Calculated properties

At the r2SCAN meta-GGA level, the (1 1 0) facet of MgHf<sub>2</sub>Zr intermetallic (P4mm, tetragonal) (6.6 Å slab) shows a surface energy per unit area of 1.68 J/m^2.
At the SG4 level, the (0 1 0) facet of RhPd<sub>5</sub> intermetallic (Cmmm, orthorhombic) (11.6 Å slab) shows a workfunction of 4.98 eV.
At the EAM (force field) level, ZrNiAuAl (P-3m1) (remark: without LO-TO splitting) shows a top zone-centre optical mode of 264 cm-1.
According to r2SCAN meta-GGA, a Pb<sub>Li</sub> center in half-Heusler LiMgN (1 out of 16) has a lattice parameter along the a axis of 5.057 angstrom, a mean distance between the dopant and its 4 nearest neighbours of 2.469 angstrom and a relative change in volume per atom of 6.082 %.
At the HSE06 hybrid DFT level, YRuSn<sub>3</sub> intermetallic (I4mm, tetragonal) shows a theoretical E<sub>g</sub> of 0.00 eV.
According to HSE06 hybrid DFT, a neutral Ti<sub>i</sub> center in scandium zirconium titanium phosphide ScZrTi<sub>2</sub>P<sub>2</sub> (I4mm, tetragonal) (30-atom simulation cell) has an electronic density of states near the Fermi level (within about 0.4 eV) of 0.557 states/eV per atom.
According to HISS, the (10-11) facet of AgAsO<sub>3</sub> (R-3, rhombohedral) (12.4 Å slab) has a VBM depth below vacuum of 8.10 eV.
At the PET-OMat-S (machine-learned potential) level, Hf2Zr5TiC4N4 (C2/m) shows a transverse elastic wave velocity in the polycrystal of 4.306 km/s and a Debye temperature from elastic wave velocities of 616.9 K.
At the HSE06 hybrid DFT level, the strontium lead tantalum oxide SrPbTa<sub>2</sub>O<sub>7</sub> (C2, monoclinic) shows a V/N of 18.1 A^3/atom.
According to HISS, the (1 1 0) facet of YbPb intermetallic (P4/mmm, tetragonal) (10.0 Å slab) (remark: doubtful: it includes the strain energy of another functional's geometry) has a surface energy per unit area of 0.52 J/m^2.
At the B3PW91 level, a Mo<sub>In</sub> center in indium niobium oxide InNbO<sub>4</sub> (P2/c, monoclinic) (1 out of 4) (remark: doubtful) shows a theoretical largest spacing between adjacent energy levels near the Fermi level of 2.443 eV.
According to r2SCAN+SOC, the (11-20) facet of Sc<sub>2</sub>Pd<sub>3</sub>Sn<sub>2</sub> intermetallic (R3m, rhombohedral) (9.1 Å slab) has an electronic density of states near the Fermi level (within about 0.2 eV) of 0.710 states/eV per atom.
At the r2SCAN+D3(BJ) level, a Ti<sub>Y</sub> center (site 1 of 2) in yttrium scandium nitride Y<sub>3</sub>Sc<sub>4</sub>N<sub>7</sub> (R-3m, rhombohedral) (1 out of 9) shows a substitution energy of 0.15 eV.
At the SOGGA level, Pb substituting for Ta in HfTiTa2Ge2 (I4mm) (1 in 10) shows an electronic density of states near the Fermi level (within about 0.4 eV) of 0.526 states/eV per atom.
At the r2SCAN meta-GGA level, a C<sub>N</sub> center in titanium nitride Ti<sub>2</sub>N (P-3m1, trigonal) (1 out of 9) shows an electronic density of states near the Fermi level (within about 0.4 eV) of 0.766 states/eV per atom.
According to HISS, the (1 1 0) facet of HfZrBi intermetallic (I4mm, tetragonal) (10.6 Å slab) (remark: doubtful: it includes the strain energy of another functional's geometry) has a surface energy per unit area of 1.42 J/m^2.
At the TPSS level, Cd substituting for Tl in KTl2TaSe4 (I-42m) (25% Cd) (remark: doubtful) shows a theoretical largest spacing between adjacent energy levels near the Fermi level of 0.774 eV.
According to HSE12, the (100) surface of SrLaGaO4 (I4mm) (3.8 Å film) (remark: doubtful: it includes the strain energy of another functional's geometry) has a surface energy per unit area of 0.95 J/m^2.
At the SG4 level, a neutral H<sub>i</sub> center in Ta<sub>2</sub>W<sub>4</sub>Mo intermetallic (R-3m, rhombohedral) (28-atom simulation cell) shows an electronic density of states near the Fermi level (within about 0.4 eV) of 0.387 states/eV per atom.
According to HSE06 hybrid DFT, the (10-10) facet of Ti<sub>3</sub>Mo<sub>3</sub>Al<sub>2</sub> intermetallic (R32, rhombohedral) (8.1 Å slab) (remark: doubtful: it includes the strain energy of another functional's geometry) has a surface energy per unit area of 2.35 J/m^2.
According to HSE06 hybrid DFT, the (0 1 0) facet of CoCu<sub>3</sub> intermetallic (C2/m, monoclinic) (6.1 Å slab) has a theoretical E<sub>g</sub> of 0.00 eV.
At the SevenNet-0 (machine-learned potential) level, MoCo intermetallic (Pmma, orthorhombic) shows a V/N of 12.9 A^3/atom.
At the HSE06 hybrid DFT level, the (1 0 0) facet of RhPt<sub>2</sub>Cu<sub>8</sub> intermetallic (C2/m, monoclinic) (12.7 Å slab) (remark: doubtful: it includes the strain energy of another functional's geometry) shows a surface energy per unit area of 1.92 J/m^2.
According to DFT-LDA, an As<sub>Te</sub> center (site 1 of 4) in titanium molybdenum telluride TiMoTe<sub>4</sub> (P-3m1, trigonal) (1 out of 24) (remark: doubtful: it includes the strain energy of another functional's geometry) has a substitution energy of 0.78 eV.
According to DFT-LDA, the (11-20) facet of Li<sub>2</sub>TlAsI<sub>6</sub> (R-3, rhombohedral) (10.8 Å slab) (remark: doubtful: it includes the strain energy of another functional's geometry) has a surface energy per unit area of 0.21 J/m^2.
At the HSE06 hybrid DFT level, a neutral Mo vacancy (next to 4 Mo and 4 Ta) in Ta2Mo3 (R-3m) (35-atom cell, Ta-rich) (remark: doubtful: it includes the strain energy of another functional's geometry) shows a formation energy E<sub>f</sub> of 4.31 eV.
At the SevenNet-l3i5 (machine-learned potential) level, In substituting for Sb in CaPt5Sb (P-1) (1 in 6) shows a substitution energy of 0.10 eV.
According to r2SCAN meta-GGA, a Fe<sub>Ga</sub> center in hafnium gold gallium nitride Hf<sub>4</sub>AuGaN<sub>2</sub> (P-6m2, hexagonal) (1 out of 4) has an electronic density of states near the Fermi level (within about 0.4 eV) of 0.377 states/eV per atom, a spin polarisation of the electronic states near the Fermi level of 1.53 %, a net spin magnetic moment per cell of 2.926 Bohr magnetons and a maximum spin magnetic moment on a single atom of 3.046 Bohr magnetons.
According to optB88-vdW, the (10-10) surface of PtAgBi2 (P-3m1) (11.5 Å film) has an electronic density of states near the Fermi level (within about 0.2 eV) of 0.441 states/eV per atom.
At the HISS level, the (1 1 0) facet of ordered Sn<sub>0.75</sub>Ge<sub>0.25</sub>Se (P2/c, monoclinic) (10.5 Å slab) (remark: doubtful: it includes the strain energy of another functional's geometry) shows a surface energy per unit area of 0.03 J/m^2.
According to HSE06+D3(BJ), TaMoWReSe<sub>8</sub> (Pmm2, orthorhombic) has an excess enthalpy over a mechanical mixture of Pmm2 TaMo<sub>2</sub>ReSe<sub>8</sub> and Pmm2 TaW<sub>2</sub>ReSe<sub>8</sub> of 4.013 meV atom⁻¹.
According to GW (G0W0 from r2SCAN), the magnesium zinc cobalt sulfide MgZnCo<sub>4</sub>S<sub>8</sub> (F-43m, cubic) has a theoretical largest spacing between adjacent energy levels near the Fermi level of 1.775 eV and a theoretical gap between the highest occupied and lowest unoccupied levels of 1.775 eV.